## (100) face of germanium in the 2×1 reconstruction, with each dimer passivated by one OH and one H and OH confined to one side of the row, etch step (*Ge)2(*GeH)Ge(OH) + HF(g) → (*Ge)2(*GeH)GeF + H2O(g) (HF replacing OH), at the Ge whose 1.80 Å bond ruptures, initially bound to O at 1.80 Å and to Ge at 2.44, 2.45 and 2.52 Å, lateral cell area 1.28 nm²
transition-state theory on HSE06-D3(BJ)//r²SCAN+rVV10 results
remark: r2SCAN+rVV10 missed its lab check on barriers
log₁₀ of the barrier-crossing rate (s⁻¹ per free site) from the gas phase at 250 °C and 1 Torr: 2.2
log₁₀ of the barrier-crossing rate (s⁻¹ per free site) from the gas phase at 600 °C and 1 Torr: 2.1
log₁₀ of the surface reaction rate constant k (s⁻¹) from the adsorbed state at 25 °C: 1.0
log₁₀ of the surface reaction rate constant k (s⁻¹) from the adsorbed state at 250 °C: 5.7
log₁₀ of the surface reaction rate constant k (s⁻¹) from the adsorbed state at 600 °C: 8.2

## α-cristobalite SiO2(101) with 4.9 single silanols per nm², reaction Hf-O-H* + SiCl4 → Hf-O-SiCl3* + HCl (next cycle's ligand exchange; following O-H* + HfCl4 → O-HfCl3* + HCl and then O-HfCl3* + H2O → O-HfCl2(OH)* + HCl and then O-HfCl2(OH)* + H2O → O-HfCl(OH)2* + HCl and then O-HfCl(OH)2* + H2O → O-Hf(OH)3* + HCl; the grafted Hf is bonded to one O and one OH of the surface), 1.63 nm² cell
transition-state theory on ωB97M-V//r²SCAN+rVV10 results
remark: r2SCAN+rVV10 missed its lab check on barriers; this method's largest rise lies between other states
log10 r (r in s⁻¹ per free site), from the gas phase at 1 Torr and 100 °C: 3.0
log10 r (r in s⁻¹ per free site), from the gas phase at 1 Torr and 200 °C: 2.5
log10 r (r in s⁻¹ per free site), from the gas phase at 1 Torr and 300 °C: 2.2
log10 r (r in s⁻¹ per free site), from the gas phase at 1 Torr and 400 °C: 2.1